DFT results

[DFT-r2SCAN] rhombohedral LaAlO3 in R-3c, Mg on Al's site next to a vacancy of Al, charge -2: QTAIM charge of a single O atom 1.0 Å away from the defect centre = -0.71 e, mean Bader charge on the 2 O atoms in the lower-valued of 2 groups at 2.5 Å from the defect centre = -1.52 e, q_Bader(O) for one atom 2.5 Å from the defect center (higher of 2 distinct values at this distance) = -0.82 e, QTAIM charge of a single La atom 2.6 Å away from the defect centre = 2.14 e, Bader charge of one O atom 2.7 Å from the defect center (lower value of the 2 types at that distance) = -1.53 e, q_Bader(O) at 2.7 Å from the defect centre (mean of 2 atoms, higher-valued of 2 distinct sets there) = -1.46 e
[DFT-r2SCAN] α-quartz SiO2 in P3221, Hf on Si's site next to interstitial Cu, charge +1: O Bader charge averaged over 2 atoms located 1.5 Å from the center of the defect = -1.44 e, O Bader charge averaged over 2 atoms located 2.9 Å from the center of the defect = -1.43 e, Si Bader charge averaged over 2 atoms located 2.9 Å from the center of the defect = 3.25 e, O Bader charge averaged over 2 atoms located 3.3 Å from the center of the defect = -1.61 e, QTAIM charge of a single O atom 3.6 Å away from the defect centre = -1.63 e, QTAIM charge of a single O atom 3.7 Å away from the defect centre = -1.63 e
[DFT-r2SCAN] alpha-Al2O3 in R-3c, C on O's site next to Zr on Al's site, charge +1, atom: O with 3 Al at 1.81 to 2.11 Å and 1 Zr at 1.98 Å, 2.0 Å from the defect: QTAIM atomic charge of O in the ground state = -1.55 e, change in O Bader charge relative to the perfect crystal = 0.12 e
[DFT-r2SCAN] ordered Hf₀.₅Zr₀.₅O₂ in Pc, complex of an Al atom occupying a Zr lattice site and a La atom occupying a Zr lattice site (Al_Zr–La_Zr), polar orthorhombic phase, Hf and Zr in alternate (001) planes, charge -2, atom: O with 2 Hf at 2.02 to 2.18 Å and 1 Zr at 2.05 Å, 2.9 Å from the defect: QTAIM atomic charge of O in the ground state = -1.29 e, change in O Bader charge relative to the perfect crystal = 0.05 e
[DFT-r2SCAN] monoclinic HfO2 in P21/c, Al on Hf's site next to Ta on Hf's site, charge 0: Bader charge of one O atom 3.1 Å from the defect center (lower value of the 2 types at that distance) = -1.38 e, q_Bader(O) for one atom 3.1 Å from the defect center (higher of 2 distinct values at this distance) = -1.27 e, QTAIM charge of a single Hf atom 3.1 Å away from the defect centre = 2.66 e, QTAIM charge of a single O atom 3.2 Å away from the defect centre = -1.32 e, QTAIM charge of a single O atom 3.7 Å away from the defect centre = -1.40 e, QTAIM charge of a single O atom 3.8 Å away from the defect centre = -1.33 e
[DFT-r2SCAN] Ti₂CN in I4₁/amd, O bound to the Ti vacancy, O next to 5 Ti, host C displaced off the lattice sites: partial charge on oxygen from Bader analysis = -1.36 e, volume of the O atom's Bader basin = 11.5 Å3
[DFT-r2SCAN] m-phase ZrO₂(010) film between TiN(001) contacts with 5.5 added oxygen atoms per square nanometer, O atom (bonded to 2 Zr at 1.99 to 2.18 Å and 1 La at 2.19 Å; bonded to the added La; 2.6 Å into the monoclinic ZrO2(010) from the electrode's outer plane) at La on Ti's site (0.6 Å outside the electrode's outer plane) in a stack (remark: one small model of the interface): topological (Bader) charge of O in the ground state = -1.27 e, core-hole-induced increase in on-site electron occupation for bands within about 1 eV of EF = 0.00
[r²SCAN on r²SCAN+rVV10 geometries] hydroxylated hexagonal La2O3(0001), with 10.0 OH per nm², O atom (in C3H8AlO2; bonded to C and Al; accepting 2 H bonds from O) of the adsorbed product of the step O-AlMe(OiPr)* + H2O → O-Al(OH)(OiPr)* + CH4 (earlier: AlMe2(OiPr) monomer binds at O-H and loses Me as CH4), coverage 0.83 per nm² (remark: one of several forms of this termination; the surface is metastable, as it has a lower form; the product may have lower forms): Q_Bader of O (ground state) = -1.38 e
[r²SCAN on r²SCAN+rVV10 geometries] a-InGaZnO₄ functionalized with OH at 6.9 groups/nm², O atom (in C6H15O3Ti; bonded to C and Ti) of the adsorbed product of the step O-Ti(OiPr)3* + H2O → O-Ti(OH)(OiPr)2* + iPrOH (earlier: Ti(OiPr)4 binds at O-H and loses OiPr as iPrOH), coverage 0.86 per nm² (remark: one small patch, and a learned potential made the glass; the surface is metastable, as it has a lower form; the product may have lower forms): Q_Bader of O (ground state) = -1.14 e, Bader charge on core-ionised O, counting the hole's positive charge = -0.70 e, ΔN_Bader of the adsorbate (core-hole state minus ground state, overestimates charge transfer) = 0.26
[DFT-r2SCAN] 4H-SiC in P63mc, Ge on Si's site next to O on C's site, 4H polytype, charge +2, on the C site with 4 Si at 1.88 to 1.90 Å and the Si site with 4 C at 1.89 to 1.90 Å, atom: O with 3 Si at 1.94 Å and 1 Ge at 2.24 Å, part of the defect: QTAIM atomic charge of O in the ground state = -1.61 e
[DFT-r2SCAN] zinc oxide, complex of an In atom occupying a Zn lattice site and a Li atom occupying a Zn lattice site (In_Zn–Li_Zn), charge 0, atom: O with 2 Zn at 1.96 Å, 1 Li at 2.00 Å and 1 In at 2.02 Å, 2.0 Å from the defect: QTAIM atomic charge of O in the ground state = -1.27 e, change in O Bader charge relative to the perfect crystal = 0.00 e
[r²SCAN on r²SCAN+rVV10 geometries] hydroxylated anatase TiO2(001), with 4.7 terminal OH per nm², surface O atom (bonded to H and Ti, and to Ti of the adsorbate; donating an H bond to O; 0.1 Å above the adsorbate-free surface's top heavy atom) beside the adsorbed product of the step O-TiI3* + H2O → O-TiI2(OH)* + HI (earlier: TiI4 binds at O-H and loses I as HI), coverage 0.78 per nm² (remark: the real surface's full reconstruction is left out; the product may have lower forms): Q_Bader of O (ground state) = -1.26 e, Bader charge on core-ionised O, counting the hole's positive charge = -0.85 e
[r²SCAN on r²SCAN+rVV10 geometries] Co(0001) (clean surface), O atom (bonded to C, and to 3 Co of the surface) of intact adsorbed acetone, coverage 1.19 per nm²: Q_Bader of O (ground state) = -1.13 e, Bader charge on core-ionised O, counting the hole's positive charge = -0.75 e, ΔN_Bader of the adsorbate (core-hole state minus ground state, overestimates charge transfer) = 0.77
[DFT-r2SCAN] zirconium silicate in I4₁/amd, complex of a F atom occupying an O lattice site and a N atom occupying an O lattice site (F_O–N_O), charge 0: QTAIM charge of a single O atom 3.3 Å away from the defect centre = -1.48 e, QTAIM charge of a single Zr atom 3.3 Å away from the defect centre = 2.69 e, QTAIM charge of a single Zr atom 3.4 Å away from the defect centre = 2.74 e, O Bader charge averaged over 2 atoms located 3.8 Å from the center of the defect = -1.48 e, O Bader charge averaged over 2 atoms located 3.9 Å from the center of the defect = -1.49 e, QTAIM charge of a single O atom 4.1 Å away from the defect centre = -1.49 e
[DFT-r2SCAN] cubic yttria in Ia3̄, complex of a Zr atom occupying an Y lattice site and an Y monovacancy (Zr_Y–V_Y), charge -2, on the Y site with 6 O at 2.28 Å and the Y site with 6 O at 2.25 to 2.33 Å: QTAIM charge of a single O atom 1.5 Å away from the defect centre = -1.39 e, QTAIM charge of a single O atom 1.6 Å away from the defect centre = -1.37 e, QTAIM charge of a single O atom 2.9 Å away from the defect centre = -1.44 e, O Bader charge averaged over 2 atoms located 3.0 Å from the center of the defect = -1.44 e, Y Bader charge averaged over 2 atoms located 3.0 Å from the center of the defect = 2.20 e, O Bader charge averaged over 2 atoms located 3.3 Å from the center of the defect = -1.44 e
[r²SCAN on r²SCAN+rVV10 geometries] hydroxylated rutile SnO₂(110) with terminal OH groups at 4.7 per nm² and bridging OH groups at 4.7 per nm², O atom (in HO2; bonded to H and O; accepting an H bond from O, donating an H bond to O) of the adsorbed product of the step OH* + H2O2 → OOH* + H2O, coverage 0.78 per nm² (remark: the product may have lower forms): Q_Bader of O (ground state) = -0.72 e, Bader charge on core-ionised O, counting the hole's positive charge = -0.45 e, ΔN_Bader of the adsorbate (core-hole state minus ground state, overestimates charge transfer) = 0.32